DFT results

MACE-MPA-0+D3(BJ) (machine-learned potential) predicts that the neutral Cuᵢ defect in SiGe₅N₈ in Pm, no. 6 (28-atom cell, from the pure elements) has a formation energy of 1.92 eV.